Calculated properties

Within PBEsol, adsorbed atomic F on the (111) surface of Al (Fm-3m) (unreconstructed, with the B step (close-packed, with a triangular microfacet), on the vicinal (332) surface with terraces 13.1 Å wide, one F per 8.5 Å of step, with F in the terrace's middle, in an fcc hollow, bonded to 3 Al of the terrace) (remark: not checked against measurements; on a coarse k-mesh; may be a saddle) is found to have an energy above its best site in the terrace's middle of 0.21 eV.